Task: estimate the DD-PBE0 on HSE06 geometries result for Ga_Sn-In_Sn in rutile SnO₂ (charge -1, spin 1/2, about Cs symmetry, nucleus: Sn with 6 O at 2.04 to 2.07 Å, 4.78 Å from the atom with the most spin) (remark: the isotropic part lacks core polarization).
Answer: isotropic ¹¹⁹Sn hyperfine coupling constant A_iso 13.5 MHz and anisotropic part (A∥ − a)/2 of the ¹¹⁹Sn hyperfine interaction 0.42 MHz